Within r2SCAN, Mg₂RhAu [No. 225] is found to have an enthalpy of formation of -0.6 eV/atom.